hexagonal RuIr₃(0001) surface (P6₃/mmc), slab thickness = 10.9 Å; DFT-PBEsol; work function φ: 5.59 eV